Calculated properties

DFT (PBEsol) predicts that a neutral Ga-on-Ag antisite in AgInGa2 [P4/mmm] (32-atom cell) has a density of states within about 0.4 eV of the Fermi level of 0.368 states/eV per atom.